At the HSE06 level, C13H7CdNO5 (P-1, triclinic) shows a computed layer band gap of 4.24 eV.
At the HSE06 level, ordered CoTeBr0.5Cl0.5 (Pmm2, orthorhombic) shows a computed layer band gap of 0.00 eV.
At the r2SCAN+rVV10 level, Ba8Pt3P (R-3m, rhombohedral) shows a computed layer band gap of 0.00 eV.
According to r2SCAN+rVV10, ordered Sn0.5Ge0.5Te (Pnma, orthorhombic) has a computed layer band gap of 1.60 eV, a computed layer least direct gap of 1.78 eV and a computed layer band gap with spin-orbit coupling of 1.46 eV.